compound	symmetry	case	functional	energy of substitution [eV]
Sc3AsTe3	P21/m	Se substituting for As, 1 in 4	MACE-MPA-0 (machine-learned potential)	-0.79